[r²SCAN] EuHg3 (P63/mmc), neutral Eu vacancy defect (Vac(Eu)), Eu-rich: ΔEf = 2.13 eV
[r²SCAN+rVV10] VOF3 (P21/c), neutral F vacancy defect (Va(F)), site 4e at 0.41 0.61 0.81, F-rich: unrelaxed defect formation energy = 4.23 eV, total magnetic moment change ΔM = 1 Bohr magnetons
[r²SCAN] Zr2Pd2GaBi (I-42d), (001) surface, ending in Zr over GaBi, from the bulk band edges: electron affinity = 3.60 eV
[r²SCAN] BaAg2GaSn (Imm2), (0 1 1) facet, Ba-terminated, with Sn beneath: E_vac − EF = 1.92 eV